Computed values

[HSE06] Fe3Pt4In (Pmmm): calculated band gap = 0.00 eV
[MS-PBEl] Sc2HfNiCu2Al3 (Amm2), +3.6% biaxial strain in the (001) plane: calculated band gap = 0.00 eV
[LDA (VWN)] FeGeOS (P4/nmm, no. 129): calculated band gap = 0.00 eV
[HSE06] MAX-phase GaNb2C: calculated band gap = 0.00 eV
[HSEsol] Ir2Si (Fm-3m, no. 225): calculated band gap = 0.00 eV
[HSE06] Cu2Pt3Mo (P4/mmm, no. 123), +1% biaxial strain in the (001) plane: calculated band gap = 0.00 eV
[HSE06] SnNiAu2 (R3m, no. 160), +3.6% shear strain between [1-100] and [0001]: calculated band gap = 0.00 eV
[OFR2] SnTaMoS6 (Cm, no. 8): calculated band gap = 0.00 eV
[SOGGA] PtMnTe (R3m, no. 160), -1.5% uniaxial strain along [1-100]: calculated band gap = 0.00 eV
[HSE06] Zr4FeN2 (Cmcm), spins ferromagnetic: calculated band gap = 0.00 eV
[DD-RSH-CAM] Mo2ZrO8 (P-3m1, no. 164): calculated band gap = 6.21 eV
[CAM-B3LYP] C5FeO5 (C2/c, no. 15): calculated band gap = 8.03 eV
[r²SCANh] HfAg2SO6 (Fm-3m, no. 225): calculated band gap = 3.54 eV
[PBEsol] LaAg6Si2 (P4/mmm): calculated band gap = 0.00 eV
[HSE06] Bi4SnS7 (Cm, no. 8): calculated band gap = 0.87 eV
[optB88-vdW] Pt3MnSe8 (C2/m, no. 12): calculated band gap = 0.00 eV
[PBEsol+SOC] MnN (I4/mmm), +2% biaxial strain in the (001) plane: calculated band gap = 0.00 eV
[HSE06] GaIn5P4Sb2 (Cm, no. 8), +0.8% biaxial strain in the (001) plane: calculated band gap = 0.46 eV
[r2SCAN] AgCuHgSnTe4 (I-4), +1.5% uniaxial strain along [100]: calculated band gap = 0.00 eV
[HSE06] PdAgCuO4 (Imma) (remark: doubtful): calculated band gap = 0.33 eV
[revPBE0] LuInGe2O7 (C2/m, no. 12): calculated band gap = 5.52 eV
[SG4] Hg2ZnSTe2 (P3m1, no. 156): calculated band gap = 0.00 eV
[PBEsol] Ga2CuAgTe3Se (P1, no. 1), P1 order with 67% unlike pairs: calculated band gap = 0.20 eV
[HSE06] BeMnSeTe (P3m1, no. 156), on the lattice of ZnBeSeTe: calculated band gap = 0.90 eV